At the rev-vdW-DF2 with spin-orbit coupling level, a bilayer of HfSSe (S-Hf-Se from the bottom) in AbC AbC stacking (stacking order: bottom → top, anions: uppercase) (remark: not checked against measurements) shows a calculated E_gap of 0.50 eV.
At the rev-vdW-DF2 level, an ordered monolayer of the carboxylic acid C9H18O2 (R-COOH → RCOO* + ½ H2, R = octyl) on bare (110)-oriented copper surface (5.58 molecules per square nanometre, with 1 in the computational cell) shows a number of gauche defects in the tails of 0 per cell, a mean number of adsorbate–substrate bonds of 2 per molecule and an average O–Cu bond length (molecule–surface) of 1.94 Å.
At the LAK on r2SCAN geometries level, an O atom (bonded to 2 In, 1 Ga and 1 Zn; 2.76 Å from the defect) at an O vacancy holding one H (charge -1; as H on metal; the missing O was bonded to 1 In, 1 Ga and 1 Zn; nearest metals In at 1.9 Å, Ga at 2.0 Å, Zn at 2.4 Å, In at 2.5 Å and Ga at 3.0 Å) in a-InGaZnO (In:Ga:Zn = 3:2:1) (remark: such values missed their lab check; a learned potential made the glass; it may ionize in a larger cell; metals trap two of the electrons, and in HSE06 such forms are almost never as stable as charge +1; includes a lasting rearrangement of the glass) shows a ¹⁷O quadrupolar coupling constant C_Q of -2.86 MHz.
At the r2SCAN+rVV10 level, a ferroelectric o-phase (Pca21) Hf0.5Zr0.5O2 (001) layer between two grounded O-terminated RuO2 (100) contacts (8 cation planes thick, ordered alloy, rutile RuO2 strained to fit the film, abrupt single-domain model, polarization counted from cubic fluorite, with 1/2 O removed and 1/2 N added for each outermost cation at its top interface, polarized away from the top interface) (remark: not checked against measurements; an electrode reconstructed; sensitive to spin; sensitive to spin in the reference capacitor; the reference film became distorted at an interface) shows a top-interface CBO shift from the stoichiometric-interface value of -0.79 eV.
According to r2SCAN, the P_N-Vac_Ga complex in wurtzite GaN (spin-polarized, total moment 1 μB at charge state 0 and 0 μB at charge state -1) (remark: the same atoms are lower as another defect; it has rearranged away from the named sites; one charge would lose its carrier to a band; the carrier changes its orbital on the way; a real capture probably passes through an excited state; one vibration describes it poorly; such barriers missed their lab check, and real ones can be far lower) has a classical electron capture barrier at charge 0 from the configuration coordinate diagram of 1.80 eV and a height of the crossing point above the initial-state minimum in the configuration coordinate diagram, hole capture at q = -1 of 0.64 eV.
According to DD-PBE0, interstitial O in amorphous In-Ga-Zn oxide (In:Ga:Zn = 2:1:3) (remark: a learned potential made the glass; not checked against measurements; it may sooner change its charge at some sites; a lower hop is often missed; the sites that gave a value needn't be typical) has a standard deviation over sites of the lowest single-hop barrier (charge -2, the spare oxide ion moves on) of 0.48 eV.
At the r2SCAN level, cobalt grain-boundary diffusion along the CSL Σ5 (210)[001] symmetric tilt boundary in face-centred cubic iridium (remark: this method missed its lab check) shows an energy change on segregation from the lowest-energy site in bulk Ir (negative if energetically favourable) of -0.21 eV.
At the r2SCAN level, an ordered alloy with Cr substituting for 1 of 16 Ru atoms in Ru (P6_3/mmc) (charge-neutral Ru15Cr cell with P-6m2 symmetry, under [0001] uniaxial tensile stress, remaining stresses zero) shows a length of the most stretched Ru–Ru bond at 12.5% tensile strain of 3.035 Å and a length of the most stretched Ru–Ru bond at 15% tensile strain of 3.141 Å.
At the harmonic transition-state theory on r2SCAN+rVV10//rev-vdW-DF2 level, the Ni(CH2CHCH2)2* + H* -> Ni(CH2CHCH2)* + CH3CHCH2* step on the Al-terminated NiAl(100) slab (remark: the same calculation in rev-vdW-DF2 missed its lab check on barriers; only an estimate, as no saddle converged) shows a base-10 logarithm of the per-site forward rate constant in s⁻¹ at 200 °C and unit coverages of 1.7, a base-10 logarithm of the per-site forward rate constant in s⁻¹ at 300 °C and unit coverages of 3.9, a base-10 logarithm of the per-site forward rate constant in s⁻¹ at 400 °C and unit coverages of 5.5 and a log10 of the backward rate constant in site⁻¹ s⁻¹ at 300 °C and unit coverages of -2.2.
At the RPBE on rescaled r2SCAN geometries level, a free-standing 1.5 nm diameter [100] nanowire of Os2Al3 (I4/mmm) (40 atoms per repeat, as Al24Os16) (remark: functionals differ widely on its moments; its moments gain little, and may vanish with more k-points) shows a maximum magnetic moment per atomic site of 0.12 μ_B, a minimum local magnetic moment (negative if antiparallel to the largest) of -0.08 μ_B and a sum of local magnetic moments per 40-atom cell of 0.07 μ_B.
At the r2SCAN+rVV10//rev-vdW-DF2 level, the reaction Cu(CH3NC(CH2)NCH3)* → Cu* + CH3NC(CH2)NCH3* on Al/Cu-terminated θ-CuAl2(101) (remark: the same calculation in rev-vdW-DF2 missed its lab check; the saddle has no imaginary mode on a rigid slab) shows a barrier height from the adsorbed reactant to the transition state of 0.42 eV.
At the rev-vdW-DF2 level, Al–Cl scission in adsorbed Al(N(CH3)2)3Cl yielding surface-bound Al(N(CH3)2)3 and Cl fragments on Al/Ru-terminated RuAl(110) shows an Al-Cl bond length in the transition state (breaking bond) of 2.57 Å, a ν_imag of the transition state (magnitude, slab frozen) of 53 1/cm, a total net Bader charge of the adsorbed species in the TS geometry of -0.49 e and a ZPE correction to Ea,fwd of -0.01 eV.
According to PBEsol, the anatase polymorph of TiO2 doped substitutionally with 1 Pb (for Ti) and interstitially with 2 H per 16 formula units (relaxed to zero stress, lowest-energy configuration sampled, SG C2, axes as in ideal anatase, a ≤ b) (remark: the same calculation in r2SCAN+rVV10 missed its lab check) has an a-axis soft-mode frequency of 244 1/cm, a soft-mode frequency along the b axis of 244 1/cm, a wavenumber of the soft transverse optical phonon polarised along c of 156 1/cm, an a-axis soft-mode contribution normalized to the a-axis ionic dielectric constant of 0.14, a fraction of the b-axis ionic permittivity due to the soft mode of 0.14 and a Δε_soft/ε_ion along c of 0.10.
At the r2SCAN level, an O atom (bonded to 1 In, 1 Ga and 1 Zn; 2.78 Å from the defect) at an O vacancy with one H 2.0 Å away (charge -1; as H on metal; the missing O was bonded to 1 In and 2 Ga; the metals nearest to the vacant site are In at 1.5 Å, Ga at 2.0 Å, Ga at 2.6 Å, Zn at 3.3 Å and Ga at 3.4 Å) in a-InGaZnO (In:Ga:Zn = 2:3:1) (remark: not checked against measurements; a learned potential made the glass; it may ionize in a larger cell; metals trap two of the electrons, and in HSE06 such forms are almost never as stable as charge +1; without the cell's charged background, about 0.2 eV higher per unit of positive charge; with the core hole its sign may differ) shows an initial-state oxygen 1s core-electron binding energy minus its mean value in the film without defects of -0.36 eV and a change in the atom's initial-state O 1s binding energy on introducing the defect of -0.09 eV.
According to r2SCAN on HSE06 geometries, B on Al's site next to interstitial H in wurtzite AlN (P63mc) (charge 0, spin 1/2, about Cs symmetry, nucleus: B with 3 N at 1.60 Å and 2 Al at 2.45 to 2.46 Å, part of the defect and with the most spin) (remark: this charge is never the stable one) has a boron-11 quadrupole coupling constant (QCC) of -0.42 MHz and a Voronoi atomic spin population ρ of 0.499 electrons.
At the r2SCAN level, a Zn atom (bonded to 4 O; to 3 O without the defect; 2.51 Å from the defect) at an O vacancy holding one H (charge -1; as H on metal; the missing O was bonded to 3 Ga; nearest metals Ga at 1.5 Å, Ga at 1.9 Å, Ga at 2.0 Å, Zn at 2.5 Å and Zn at 3.4 Å) in amorphous GaZnO_x (Ga/Zn = 1/2) (remark: such values missed their lab check; a learned potential made the glass; it may ionize in a larger cell; metals trap two of the electrons, and in HSE06 such forms are almost never as stable as charge +1) shows a nuclear quadrupole coupling constant C_Q of ⁶⁷Zn of 35.9 MHz and a ηQ of 0.11.